DFT results

Crystal & Space group & System & Functional & Remark & ²⁹Si a$_{iso}$ [MHz] & ²⁹Si dipolar hyperfine coupling T (A∥ = a$_{iso}$ + 2T) [MHz] \\
\hline
4H-carborundum & P6$_{3}$mc & Be$_{Si}$, 4H polytype, charge -1, spin 1/2, on the hexagonal site of Si, about Cs symmetry, nucleus: Si with 4 C at 1.86 to 1.90 Å, 1.86 Å from the atom with the most spin & PBEsol on HSE06 geometries & the isotropic part lacks core polarization & 16.6 & 0.12 \\
beta-trisilicon tetranitride & P6$_{3}$/m & nearest-neighbor Mg$_{Si}$–C$_{N}$ pair, charge 0, spin 1/2, on the N site with 3 Si at a mean 1.73 Å, about C1 symmetry, nucleus: Si with 3 N at 1.71 to 1.73 Å and 1 C at 1.91 Å, 1.91 Å from the atom with the most spin, the higher in isotropic coupling's size of 2 such & PBEsol on HSE06 geometries & the isotropic part lacks core polarization & 24.2 & -1.72 \\
Si (elemental silicon) & - & Be$_{Si}$, charge -1, spin 1/2, about Cs symmetry, nucleus: Si with 4 Si at 2.36 to 2.38 Å, 5.78 Å from the atom with the most spin, mean of 2 alike & PBEsol on HSE06 geometries & probably depends on the cell's size; the isotropic part lacks core polarization & -8.35 & -3.78 \\
α-quartz silicon dioxide & - & nearest-neighbor K$_{i}$–B$_{Si}$ pair, charge +1, spin 1/2, about C1 symmetry, nucleus: Si with 4 O at 1.60 to 1.62 Å, 3.78 Å from the atom with the most spin & hybrid DFT (HSE06) & the isotropic part lacks core polarization & 2.45 & -0.36 \\
zinc-blende Si$_{0.5}$Ge$_{0.5}$ & - & Ir$_{Si}$, an ordered alloy, charge 0, spin 1/2, about C3v symmetry, nucleus: Si with 4 Ge at 2.40 Å, 6.9 Å from the atom with the most spin, mean of 3 alike & PBEsol on HSE06 geometries & the isotropic part lacks core polarization & -2.97 & -0.36 \\